Computed values

When the reaction NH2NH* → NH2N* + H* on Ru(10-15) is calculated with rev-vdW-DF2, the r(N···H) of the scissile bond in the transition structure is 1.37 Å, the modulus of the imaginary harmonic frequency of the transition structure on a rigid slab is 1211 1/cm, the Q_ads^TS (Bader, net) is -0.39 e and the change in forward activation energy on including zero-point energy is -0.27 eV.
When the reaction (CH3)3CNH2* → (CH3)3CNH* + H* on Mo/Si-terminated tetragonal MoSi2(110) is calculated with rev-vdW-DF2, the r(N···H) of the scissile bond in the transition structure is 1.50 Å, the modulus of the imaginary harmonic frequency of the transition structure on a rigid slab is 1251 1/cm, the Q_ads^TS (Bader, net) is -0.55 e and the change in forward activation energy on including zero-point energy is -0.24 eV.
When the reaction hfac* + NH3* → Hhfac* + NH2* on Cu(111) (Hhfac: hexafluoroacetylacetone (enol), hfac: hexafluoroacetylacetonate) is calculated with rev-vdW-DF2, the r(N···H) of the scissile bond in the transition structure is 1.60 Å, the TS O···H distance (bond formation) is 1.07 Å, the modulus of the imaginary harmonic frequency of the transition structure on a rigid slab is 254 1/cm, the Q_ads^TS (Bader, net) is -0.65 e and the change in forward activation energy on including zero-point energy is -0.08 eV.
When NH2N(ads) → NHN(ads) + H(ads) on ε-TaN(10-11) (N termination) is calculated with rev-vdW-DF2, the r(N···H) of the scissile bond in the transition structure is 1.32 Å, the modulus of the imaginary harmonic frequency of the transition structure on a rigid slab is 1430 1/cm, the Q_ads^TS (Bader, net) is -0.97 e and the change in forward activation energy on including zero-point energy is -0.16 eV.
We ran rev-vdW-DF2 on the reaction NH2* + O* → NH* + OH* on Mo(110) and found that its r(N···H) of the scissile bond in the transition structure is 1.39 Å, its TS H···O distance (bond formation) is 1.22 Å, its modulus of the imaginary harmonic frequency of the transition structure on a rigid slab is 1420 1/cm, its Q_ads^TS (Bader, net) is -1.59 e and its change in forward activation energy on including zero-point energy is -0.16 eV.
When the reaction hfac* + NH3* → Hhfac* + NH2* on Rh(211) (Hhfac: hexafluoroacetylacetone (enol), hfac: hexafluoroacetylacetonate) is calculated with rev-vdW-DF2, the r(N···H) of the scissile bond in the transition structure is 1.43 Å, the TS O···H distance (bond formation) is 1.16 Å, the modulus of the imaginary harmonic frequency of the transition structure on a rigid slab is 976 1/cm, the Q_ads^TS (Bader, net) is -1.08 e and the change in forward activation energy on including zero-point energy is -0.14 eV.
When the reaction Ti(N(CH3)2)(NH3)(Cp)* → Ti(N(CH3)2)(NH2)(Cp)* + H* on N/Ti-terminated TiN(100) is calculated with rev-vdW-DF2, the r(N···H) of the scissile bond in the transition structure is 1.32 Å, the modulus of the imaginary harmonic frequency of the transition structure on a rigid slab is 1340 1/cm, the Q_ads^TS (Bader, net) is 0.17 e and the change in forward activation energy on including zero-point energy is -0.13 eV.
When Mo(NH3)Cl2* rearrangement to Mo(HCl)(NH2)Cl* over Mo/N-terminated β-Mo2N(001) is calculated with rev-vdW-DF2, the r(N···H) of the scissile bond in the transition structure is 1.97 Å, the TS Cl···H distance (bond formation) is 1.32 Å, the modulus of the imaginary harmonic frequency of the transition structure on a rigid slab is 236 1/cm, the Q_ads^TS (Bader, net) is -0.43 e and the change in forward activation energy on including zero-point energy is -0.16 eV.
When the reaction NH3* + Cl* → NH2* + HCl* on Si-terminated ZrSi2(021) (axes c < a < b) is calculated with rev-vdW-DF2, the r(N···H) of the scissile bond in the transition structure is 1.67 Å, the TS H···Cl distance (bond formation) is 1.39 Å, the modulus of the imaginary harmonic frequency of the transition structure on a rigid slab is 235 1/cm, the Q_ads^TS (Bader, net) is -0.78 e and the change in forward activation energy on including zero-point energy is -0.16 eV.
We ran rev-vdW-DF2 on the step from NH3* + O* to NH2* + OH* on the C49-TiSi2(021) slab terminated by silicon (axes chosen so that b > c > a) and found that its r(N···H) of the scissile bond in the transition structure is 1.35 Å, its TS H···O distance (bond formation) is 1.22 Å, its modulus of the imaginary harmonic frequency of the transition structure on a rigid slab is 1042 1/cm, its Q_ads^TS (Bader, net) is -1.49 e and its change in forward activation energy on including zero-point energy is -0.13 eV.
We ran rev-vdW-DF2 on the elementary step NH* + O* → OH* + N* on NiSi(111) with mixed Ni/Si termination (remark: a much lower path may exist) and found that its r(N···H) of the scissile bond in the transition structure is 1.25 Å, its TS H···O distance (bond formation) is 1.28 Å, its modulus of the imaginary harmonic frequency of the transition structure on a rigid slab is 1151 1/cm, its Q_ads^TS (Bader, net) is -2.81 e and its change in forward activation energy on including zero-point energy is -0.13 eV.
We ran rev-vdW-DF2 on the reaction NH3* + I* → NH2* + HI* on Si-terminated CoSi2(111) and found that its r(N···H) of the scissile bond in the transition structure is 1.96 Å, its TS H···I distance (bond formation) is 1.67 Å, its modulus of the imaginary harmonic frequency of the transition structure on a rigid slab is 180 1/cm, its Q_ads^TS (Bader, net) is -0.65 e and its change in forward activation energy on including zero-point energy is -0.19 eV.
When the reaction HN(CH3)2(a) → N(CH3)2(a) + H(a) on δ-Ni2Si(100), Ni termination, b < a < c axis convention is calculated with rev-vdW-DF2, the r(N···H) of the scissile bond in the transition structure is 1.46 Å, the modulus of the imaginary harmonic frequency of the transition structure on a rigid slab is 1029 1/cm, the Q_ads^TS (Bader, net) is -0.32 e and the change in forward activation energy on including zero-point energy is -0.19 eV.